Simulation summary

R8 Sn(11-20), d_slab = 12.7 Å, hydrogen termination by PBEsol → electron affinity 4.3 eV
AlGaInSb3(100) (space group Imm2), 8.9 Å thick layer by PBEsol+D3 (remark: doubtful: it includes the strain energy of another functional's geometry) → surface energy 0.7 J/m2
rhombohedral NaNbO3(11-20) (space group R3c), 10.8 Å thick layer by PBEsol → ionization energy 6.4 eV
ordered NbS0.5Se1.5 (space group P3m1), As(S) defect, 1 out of 4 by optB88-vdW (remark: doubtful: it includes the strain energy of another functional's geometry) → substitution energy 2.0 eV